Simulation summary

With GGA-PBE, we obtain for nickel(II) orthosilicate spinel a shear modulus G of 87 GPa and a Young's modulus of 227 GPa. In the lab, Ni2SiO4 (Fd-3m) shows a shear modulus of 106 GPa (spinel, single crystal, 298 K).

Calculations on KNaSn4As4 (P-6m2) with r²SCAN yield a shear modulus G of 13 GPa and a Young's modulus of 35 GPa.

Calculations on CaAuBi (F-43m) with r²SCAN+rVV10 yield a shear modulus G of 29 GPa and a Young's modulus of 75 GPa.

Calculations on ordered ThSe1.5S0.5 (Pmn2_1) with r²SCAN+rVV10 yield a shear modulus G of 38.5 GPa and a Young's modulus of 102 GPa.